compound  space group  theory  calculated largest energy gap near the Fermi level [eV]  calculated highest occupied to lowest unoccupied eigenvalue gap [eV]
PdGeS2Se  C2/m  r2SCAN-L  1.150  1.150